| Crystal | Case | Functional | Remark | Result |
|---|---|---|---|---|
| formation of CH$_{3}$* and NH$_{2}$* from CH$_{3}$NH$_{2}$* on the Mo/N-terminated (001) facet of β-phase Mo$_{2}$N | - | harmonic transition-state theory on rev-vdW-DF2 | this method missed its lab check on barriers | log10 of the forward rate coefficient in s⁻¹ at 200 °C -7.4; log10 of the forward rate coefficient in s⁻¹ at 300 °C -3.7; log10 of the forward rate coefficient in s⁻¹ at 400 °C -1.1; log10 k$_{b}$ (s⁻¹ per site, unit coverages) at 300 °C -8.5; log10 of the reactive sticking probability at 300 °C -8.2 |
| the reaction Al(CH3)3F* → Al(CH3)3* + F* on Ru(0001) | - | harmonic transition-state theory on RPBE//rev-vdW-DF2 | a bond is so stretched that an adsorbate may be little more than its pieces; a pose with a barely broken bond is lower; only an estimate, as no saddle converged | log10 of the forward rate coefficient in s⁻¹ at 200 °C -2.0; log10 of the forward rate coefficient in s⁻¹ at 300 °C 0.8; log10 of the forward rate coefficient in s⁻¹ at 400 °C 2.8 |
| MoO(OH)I$_{2}$(ads) → MoOI$_{2}$(ads) + OH(ads) on Mo(110) | - | harmonic transition-state theory on rev-vdW-DF2 | this method missed its lab check on barriers; further bonds break past the saddle | log10 of the forward rate coefficient in s⁻¹ at 200 °C 8.1; log10 of the forward rate coefficient in s⁻¹ at 300 °C 8.9; log10 of the forward rate coefficient in s⁻¹ at 400 °C 9.5; log10 k$_{b}$ (s⁻¹ per site, unit coverages) at 300 °C 6.9 |
| the reaction cyclo[CH(SiH)CHCHCHCH]* → cyclo[CH(Si)CHCHCHCH]* + H* on Si-terminated ZrSi2(021) (axes c < a < b) | - | harmonic transition-state theory on r2SCAN+rVV10//rev-vdW-DF2 | the same calculation in rev-vdW-DF2 missed its lab check on barriers; the barrier may be too low, as DFT didn't follow the whole path | log10 of the forward rate coefficient in s⁻¹ at 200 °C 10.1; log10 of the forward rate coefficient in s⁻¹ at 300 °C 11.0; log10 of the forward rate coefficient in s⁻¹ at 400 °C 11.6; log10 k$_{b}$ (s⁻¹ per site, unit coverages) at 300 °C 5.1 |
| reaction Ir(MeCp)(chd)* + O* → Ir(cyclo[C(CH2)CHCHCHCH])(chd)* + OH* on Ir(111) | chd: 1,3-cyclohexadiene | harmonic transition-state theory on optB88-vdW//rev-vdW-DF2 | the same calculation in rev-vdW-DF2 missed its lab check on barriers | log10 of the forward rate constant in site⁻¹ s⁻¹ at 200 °C and unit coverages 2.2; log10 of the forward rate constant in site⁻¹ s⁻¹ at 300 °C and unit coverages 4.1; log10 of the forward rate constant in site⁻¹ s⁻¹ at 400 °C and unit coverages 5.3; log10 k$_{b}$ (s⁻¹ per site, unit coverages) at 300 °C -15.3 |
| reaction Si(CH3)3(N(CH3)2)* → Si(CH3)2(N(CH3)2)* + CH3* on W(110) | - | harmonic transition-state theory on r2SCAN+rVV10//rev-vdW-DF2 | the same calculation in rev-vdW-DF2 missed its lab check on barriers | log10 of the forward rate coefficient in s⁻¹ at 200 °C 6.6; log10 of the forward rate coefficient in s⁻¹ at 300 °C 7.4; log10 of the forward rate coefficient in s⁻¹ at 400 °C 8.0; log10 k$_{b}$ (s⁻¹ per site, unit coverages) at 300 °C -7.4; log10 of the reactive sticking probability at 300 °C -0.1 |
| the reaction vtms* → Si(CH3)3* + CH2CH* on Al-terminated θ-CuAl2(001) | vtms: vinyltrimethylsilane, SiC5H12 | harmonic transition-state theory on RPBE//rev-vdW-DF2 | - | log10 of the forward rate coefficient in s⁻¹ at 200 °C -1.7; log10 of the forward rate coefficient in s⁻¹ at 300 °C 0.7; log10 of the forward rate coefficient in s⁻¹ at 400 °C 2.4; log10 k$_{b}$ (s⁻¹ per site, unit coverages) at 300 °C -0.5; log10 of the reactive sticking probability at 300 °C -13.1 |
| bond scission in adsorbed SiCl$_{2}$F yielding SiCl$_{2}$* + F* on the Ni/Si termination of NiSi(010) (Miller indices for b < a < c) | - | harmonic transition-state theory on rev-vdW-DF2 | this method missed its lab check on barriers | log10 of the forward rate coefficient in s⁻¹ at 200 °C 8.0; log10 of the forward rate coefficient in s⁻¹ at 300 °C 8.8; log10 of the forward rate coefficient in s⁻¹ at 400 °C 9.4; log10 k$_{b}$ (s⁻¹ per site, unit coverages) at 300 °C 3.7 |
| reaction NHNH* → 2 NH* on N-terminated ε-TaN(10-11) | - | harmonic transition-state theory on r2SCAN+rVV10//rev-vdW-DF2 | the same calculation in rev-vdW-DF2 missed its lab check on barriers | log10 of the forward rate coefficient in s⁻¹ at 200 °C 4.9; log10 of the forward rate coefficient in s⁻¹ at 300 °C 6.5; log10 of the forward rate coefficient in s⁻¹ at 400 °C 7.5; log10 k$_{b}$ (s⁻¹ per site, unit coverages) at 300 °C -13.0; log10 of the reactive sticking probability at 300 °C 0.0 |
| reaction Al(CH3CH(CH2)CH3)3* → Al(CH3CH(CH2)CH3)2* + CH3CH(CH2)CH3* on Al-terminated γ-TiAl(110) | - | harmonic transition-state theory on RPBE//rev-vdW-DF2 | the reactant is unbound in this method, so this means little | log10 of the forward rate coefficient in s⁻¹ at 200 °C 12.5; log10 of the forward rate coefficient in s⁻¹ at 300 °C 12.6; log10 of the forward rate coefficient in s⁻¹ at 400 °C 12.6 |
| the reaction IrCl3* + SiI3* → IrCl2* + SiClI3* on Si-terminated IrSi(011) (axes b < a < c) | - | harmonic transition-state theory on RPBE//rev-vdW-DF2 | a bond is so stretched that an adsorbate may be little more than its pieces; a lower path, on which other bonds change too, may exist; the barrier may be far too high, as the path may not begin at the reactant's lowest pose; further bonds break past the saddle | log10 of the forward rate constant in site⁻¹ s⁻¹ at 200 °C and unit coverages 0.5; log10 of the forward rate constant in site⁻¹ s⁻¹ at 300 °C and unit coverages 2.6; log10 of the forward rate constant in site⁻¹ s⁻¹ at 400 °C and unit coverages 4.1 |
| reaction Si2H6* → 2 SiH3* on Si/Ti-terminated C54-TiSi2(131) (axes a < b < c) | - | harmonic transition-state theory on rev-vdW-DF2 | this method missed its lab check on barriers | log10 of the forward rate coefficient in s⁻¹ at 200 °C 5.8; log10 of the forward rate coefficient in s⁻¹ at 300 °C 6.9; log10 of the forward rate coefficient in s⁻¹ at 400 °C 7.7; log10 k$_{b}$ (s⁻¹ per site, unit coverages) at 300 °C -3.1; log10 of the reactive sticking probability at 300 °C 0.0 |